First-principles data

Within r2SCAN+rVV10, the Sc3InN(100) (Pm-3m)/Ti3InN(100) (Pm-3m) interface is found to have a work of separation W_sep of 2.74 J/m2, a shortest interatomic distance across the interface of 1.98 Å and a Φ(Sc3InN) − Φ(Ti3InN) of -0.22 eV.

Within r2SCAN+rVV10, the BaAg2(011) (Imma)/LaSb(100) (Fm-3m) interface is found to have a work of separation W_sep of 0.88 J/m2, a shortest interatomic distance across the interface of 2.81 Å and a Φ(BaAg2) − Φ(LaSb) of -1.63 eV.

Within r2SCAN+rVV10, the Sr2PdO3(101) (Immm)/BaTe3(100) (P-421m) interface is found to have a work of separation W_sep of 0.36 J/m2, a shortest interatomic distance across the interface of 3.18 Å and an interface dipole of -2.20 eV.

Within r2SCAN+rVV10, the Ca2SiO4(100) (Pnma)/CuGaTe2(110) (I-42d) interface is found to have a work of separation W_sep of 0.47 J/m2, a shortest interatomic distance across the interface of 1.93 Å and an interface dipole of -1.76 eV.